Simulation summary

1. amorphous In-Zn oxide (In:Zn = 1:2), Zn atom (bonded to 4 O; 3.22 Å from the defect) at an O vacancy with two H 4.1 and 4.2 Å away (charge 0; as two H on metals; the missing O was bonded to 4 In; the metals nearest to the vacant site are In at 2.3 Å, In at 2.6 Å, In at 2.6 Å, In at 2.8 Å and Zn at 3.0 Å): HSE06 on r2SCAN geometries (remark: such values missed their lab check; a learned potential made the glass) C_Q(⁶⁷Zn) 43.0 MHz
2. amorphous In-Ga-Zn oxide (In:Ga:Zn = 1:1:4), Zn atom (bonded to 4 O at 1.99 to 2.08 Å), defect-free, quenched sample 6: LAK on r2SCAN geometries (remark: such values missed their lab check; a learned potential made the glass) C_Q(⁶⁷Zn) 11.0 MHz
3. non-crystalline In–Ga–Zn oxide with [In]:[Ga]:[Zn] = 1:2:1, Zn atom (bonded to 4 O at 1.93 to 2.11 Å), undefected host, quenched structure no. 7: LAK on r2SCAN geometries (remark: such values missed their lab check; a learned potential made the glass) C_Q(⁶⁷Zn) 21.9 MHz
4. non-crystalline In–Ga–Zn oxide with [In]:[Ga]:[Zn] = 2:1:3, Zn atom (bonded to 4 O at 1.87 to 2.04 Å) (the lower in coupling of 2 such), undefected host, quenched structure no. 7: LAK on r2SCAN geometries (remark: such values missed their lab check; a learned potential made the glass) C_Q(⁶⁷Zn) -27.0 MHz
5. amorphous Ga-Zn oxide (Ga:Zn = 1:1), Zn atom (bonded to 3 O; to 4 O without the defect; 2.66 Å from the defect) at an O vacancy (charge +2; the missing O was bonded to 4 Zn; nearest metals Zn at 2.3 Å, Zn at 2.5 Å, Zn at 2.7 Å, Zn at 2.7 Å and Ga at 3.3 Å): DFT-r2SCAN (remark: such values missed their lab check; a learned potential made the glass) C_Q(⁶⁷Zn) 43.6 MHz, EFG asymmetry parameter η 0.70
6. indium zinc oxide (amorphous, 2 In per 1 Zn), Zn atom (bonded to 4 O; 2.84 Å from the defect) at an O vacancy with one H 3.7 Å away (charge -1; as H on metal; the missing O was bonded to 1 In and 2 Zn; the metals nearest to the vacant site are Zn at 1.7 Å, In at 1.8 Å, Zn at 1.8 Å, Zn at 3.0 Å and In at 3.4 Å): DFT-r2SCAN (remark: such values missed their lab check; a learned potential made the glass; it may ionize in a larger cell; metals trap two of the electrons, and in HSE06 such forms are almost never as stable as charge +1) C_Q(⁶⁷Zn) 22.6 MHz, EFG asymmetry parameter η 0.49
7. amorphous In-Ga-Zn oxide (In:Ga:Zn = 1:4:1), Zn atom (bonded to 4 O; 2.74 Å from the defect) at interstitial H (charge -1; as H on metal; nearest metals Ga at 1.6 Å, Zn at 2.7 Å, Ga at 3.1 Å, Ga at 3.2 Å and Zn at 3.3 Å): HSE06 on r2SCAN geometries (remark: such values missed their lab check; a learned potential made the glass; usually not the lowest form at this charge) C_Q(⁶⁷Zn) 21.8 MHz
8. amorphous In-Zn oxide (In:Zn = 1:5), Zn atom (bonded to 4 O at 1.95 to 2.11 Å), defect-free, quenched sample 4: LAK on r2SCAN geometries (remark: such values missed their lab check; a learned potential made the glass) C_Q(⁶⁷Zn) 30.1 MHz
9. non-crystalline In–Ga–Zn oxide with [In]:[Ga]:[Zn] = 1:1:2, Zn atom (bonded to 5 O; 2.93 Å from the defect) at an O vacancy (charge 0; the missing O was bonded to 1 In, 1 Ga and 2 Zn; nearest metals Ga at 1.6 Å, In at 1.6 Å, Zn at 2.7 Å, Zn at 2.9 Å and Ga at 3.1 Å): DFT-r2SCAN (remark: such values missed their lab check; a learned potential made the glass) C_Q(⁶⁷Zn) 16.0 MHz, EFG asymmetry parameter η 0.67
10. non-crystalline In–Ga–Zn oxide with [In]:[Ga]:[Zn] = 4:2:3, Zn atom (bonded to 4 O; 2.55 Å from the defect) at an O vacancy with one H 3.4 Å away (charge -1; as H on metal; the missing O was bonded to 1 In, 1 Ga and 2 Zn; the metals nearest to the vacant site are In at 1.4 Å, In at 2.1 Å, In at 2.1 Å, Zn at 3.0 Å and Ga at 3.4 Å): DFT-r2SCAN (remark: such values missed their lab check; a learned potential made the glass; metals trap two of the electrons, and in HSE06 such forms are almost never as stable as charge +1) C_Q(⁶⁷Zn) 45.7 MHz, EFG asymmetry parameter η 0.36
11. non-crystalline In–Ga–Zn oxide with [In]:[Ga]:[Zn] = 2:1:1, Zn atom (bonded to 6 O; 3.62 Å from the defect) at an O vacancy holding one H (charge -1; as H on metal; the missing O was bonded to 1 In and 2 Ga; nearest metals Ga at 1.9 Å, Ga at 2.0 Å, In at 2.3 Å, In at 3.0 Å and Zn at 3.5 Å): LAK on r2SCAN geometries (remark: such values missed their lab check; a learned potential made the glass; it may ionize in a larger cell; metals trap two of the electrons, and in HSE06 such forms are almost never as stable as charge +1) C_Q(⁶⁷Zn) 9.1 MHz
12. non-crystalline In–Ga–Zn oxide with [In]:[Ga]:[Zn] = 1:3:2, Zn atom (bonded to 4 O; 2.92 Å from the defect) at an O vacancy holding one H (charge -1; as H on metal; the missing O was bonded to 2 Ga and 1 Zn; nearest metals Ga at 1.5 Å, Ga at 1.7 Å, Zn at 2.3 Å, Ga at 3.2 Å and Ga at 3.3 Å): HSE06 on r2SCAN geometries (remark: such values missed their lab check; a learned potential made the glass; metals trap two of the electrons, and in HSE06 such forms are almost never as stable as charge +1) C_Q(⁶⁷Zn) 23.1 MHz
13. gallium zinc oxide (amorphous, 1 Ga per 5 Zn), Zn atom (bonded to 5 O; 3.45 Å from the defect) at an O vacancy holding two H (charge 0; as two H on metals; the missing O was bonded to 1 Ga and 3 Zn; nearest metals Ga at 1.6 Å, Zn at 2.1 Å, Zn at 2.2 Å, Zn at 3.0 Å and Zn at 3.5 Å): HSE06 on r2SCAN geometries (remark: such values missed their lab check; a learned potential made the glass; includes a lasting rearrangement of the glass) C_Q(⁶⁷Zn) -10.2 MHz
14. InGaZnO$_4$ in the amorphous state, Zn atom (bonded to 3 O; to 4 O without the defect; 2.40 Å from the defect) at an O vacancy (charge +2; the missing O was bonded to 4 Zn; nearest metals Zn at 2.3 Å, Zn at 2.4 Å, Zn at 2.4 Å, Zn at 3.3 Å and Zn at 3.4 Å): HSE06 on r2SCAN geometries (remark: such values missed their lab check; a learned potential made the glass) C_Q(⁶⁷Zn) 57.2 MHz
15. amorphous In-Ga-Zn oxide (In:Ga:Zn = 1:3:6), Zn atom (neighbours O at 1.86, 1.95 and 2.05 Å; H at 1.67 Å; nearest metal Zn at 2.72 Å; 1.67 Å from the defect) at interstitial H (charge -1; as H on metal; nearest metals Zn at 1.7 Å, Ga at 1.9 Å, Zn at 2.1 Å, Ga at 2.4 Å and Zn at 2.9 Å): DFT-r2SCAN (remark: such values missed their lab check; a learned potential made the glass; usually not the lowest form at this charge) C_Q(⁶⁷Zn) -24.5 MHz, EFG asymmetry parameter η 0.27
16. non-crystalline In–Ga–Zn oxide with [In]:[Ga]:[Zn] = 3:1:1, Zn atom (bonded to 3 O; to 4 O without the defect; 2.57 Å from the defect) at an O vacancy holding one H (charge +1; as H on metal; the missing O was bonded to 3 In and 1 Zn; nearest metals In at 2.1 Å, In at 2.2 Å, Zn at 2.6 Å, In at 2.7 Å and Zn at 2.9 Å): HSE06 on r2SCAN geometries (remark: such values missed their lab check; a learned potential made the glass) C_Q(⁶⁷Zn) 47.3 MHz
17. amorphous Ga-Zn oxide (Ga:Zn = 1:2), Zn atom (bonded to 4 O; 2.45 Å from the defect) at interstitial H (charge -1; as a hydroxyl; nearest metals Zn at 2.4 Å, Zn at 2.5 Å, Zn at 2.6 Å, Zn at 2.6 Å and Ga at 3.2 Å): LAK on r2SCAN geometries (remark: such values missed their lab check; a learned potential made the glass; metals trap two of the electrons, and in HSE06 such forms are almost never as stable as charge +1; includes a lasting rearrangement of the glass) C_Q(⁶⁷Zn) -24.7 MHz
18. amorphous In-Ga-Zn oxide (In:Ga:Zn = 2:1:2), Zn atom (bonded to 4 O; 3.80 Å from the defect) at interstitial H (charge -1; as H on metal; nearest metals Zn at 1.6 Å, In at 1.9 Å, Ga at 3.4 Å, Zn at 3.5 Å and Zn at 3.5 Å): HSE06 on r2SCAN geometries (remark: such values missed their lab check; a learned potential made the glass; usually not the lowest form at this charge) C_Q(⁶⁷Zn) 18.6 MHz
19. non-crystalline In–Ga–Zn oxide with [In]:[Ga]:[Zn] = 5:1:6, Zn atom (bonded to 5 O at 1.95 to 2.38 Å), undefected host, quenched structure no. 7: r2SCAN with semicore states (remark: such values missed their lab check; a learned potential made the glass) C_Q(⁶⁷Zn) -14.2 MHz
20. non-crystalline In–Ga–Zn oxide with [In]:[Ga]:[Zn] = 5:1:3, Zn atom (bonded to 4 O; 2.75 Å from the defect) at an O vacancy (charge +2; the missing O was bonded to 2 In and 2 Zn; nearest metals In at 2.1 Å, Zn at 2.4 Å, In at 2.5 Å, Zn at 2.7 Å and Zn at 2.9 Å): HSE06 on r2SCAN geometries (remark: such values missed their lab check; a learned potential made the glass; includes a lasting rearrangement of the glass) C_Q(⁶⁷Zn) 29.6 MHz
21. gallium zinc oxide (amorphous, 5 Ga per 1 Zn), Zn atom (bonded to 5 O; to 6 O without the defect; 2.71 Å from the defect) at interstitial H (charge -1; as a hydroxyl; nearest metals Ga at 2.3 Å, Ga at 2.4 Å, Ga at 2.4 Å, Zn at 2.7 Å and Ga at 3.1 Å): LAK on r2SCAN geometries (remark: such values missed their lab check; a learned potential made the glass; metals trap two of the electrons; includes a lasting rearrangement of the glass) C_Q(⁶⁷Zn) -14.2 MHz
22. amorphous In-Ga-Zn oxide (In:Ga:Zn = 3:1:2), Zn atom (bonded to 4 O; 3.57 Å from the defect) at an O vacancy holding one H (charge -1; as H on metal; the missing O was bonded to 1 In and 2 Zn; nearest metals Zn at 1.8 Å, In at 1.9 Å, Zn at 1.9 Å, In at 3.1 Å and Ga at 3.5 Å): HSE06 on r2SCAN geometries (remark: such values missed their lab check; a learned potential made the glass; it may ionize in a larger cell; metals trap two of the electrons, and in HSE06 such forms are almost never as stable as charge +1) C_Q(⁶⁷Zn) -29.7 MHz
23. indium zinc oxide (amorphous, 1 In per 3 Zn), Zn atom (bonded to 4 O; 2.59 Å from the defect) at an O vacancy with one H 4.1 Å away (charge -1; as H on metal; the missing O was bonded to 1 In and 3 Zn; the metals nearest to the vacant site are In at 1.4 Å, Zn at 1.8 Å, Zn at 2.1 Å, Zn at 2.7 Å and Zn at 3.3 Å): DFT-r2SCAN (remark: such values missed their lab check; a learned potential made the glass; it may ionize in a larger cell; metals trap two of the electrons, and in HSE06 such forms are almost never as stable as charge +1; the sign means little, as η is near 1) C_Q(⁶⁷Zn) 22.9 MHz, EFG asymmetry parameter η 0.98
24. indium zinc oxide (amorphous, 5 In per 1 Zn), Zn atom (bonded to 5 O; 3.79 Å from the defect) at an O vacancy (charge +2; the missing O was bonded to 4 In; nearest metals In at 2.3 Å, In at 2.7 Å, In at 2.7 Å, In at 2.9 Å and In at 3.5 Å): DFT-r2SCAN (remark: such values missed their lab check; a learned potential made the glass; includes a lasting rearrangement of the glass) C_Q(⁶⁷Zn) -16.5 MHz, EFG asymmetry parameter η 0.71
25. amorphous Ga-Zn oxide (Ga:Zn = 2:1), Zn atom (bonded to 5 O at 1.93 to 2.37 Å), defect-free, quenched sample 8: r2SCAN with semicore states (remark: such values missed their lab check; a learned potential made the glass) C_Q(⁶⁷Zn) 33.4 MHz